DFT results

formula	symmetry	method	relative energy ΔE of the lowest-energy competitor found (crystal = 0, energies and relaxed geometries from the same ML force field) [meV/atom]
Li3(SO4)Br	P4/nmm	the learned potential PET-MAD	-49